We ran DFT (LDA) on a (1 0 1) slab of Sc2BiO2 (scandium bismuth oxide) (I4/mmm) (3.5 Å film) and found that its DOS within ~0.2 eV of EF is 0.307 states/eV per atom. When a (11-20) slab of TaCoNiSi3 (tantalum cobalt nickel silicide) (R3m) (7.7 Å film) is calculated with DFT (r2SCAN), the DOS within ~0.2 eV of EF is 0.353 states/eV per atom.